We ran PET-OMat-S (machine-learned potential) on Fe2Pd3Ni [C2/m] (remark: without LO-TO splitting) and found that its highest zone-center phonon is 251 cm-1. When Co$_{2}$La$_{2}$Mg [No. 71] is calculated with DFT (PBEsol) (remark: without LO-TO splitting), the highest zone-center phonon is 241 cm-1.